AlBNP [No. 187], uniaxial strain ε = -1% along [11-20] by PBE+D3(BJ) (remark: doubtful: the gap is so narrow that the bands may be crossed or inverted) -> calculated bandgap 0.1 eV
ordered TiS$_{1.4}$Se$_{0.6}$ [No. 156], keeping the Hf$_5$S$_7$Se$_3$ lattice by PBE+D3(BJ) (remark: doubtful) -> density of states within about 0.4 eV of the Fermi energy 0.268 states/eV per atom
Ga4NPAs2 [I-4], -1% biaxial strain in the (001) plane by HSE06@PBE -> calculated bandgap 1.3 eV
Nb$_2$TaCP$_2$ [No. 8] by PBE -> E$_{form}$ -0.6 eV atom⁻¹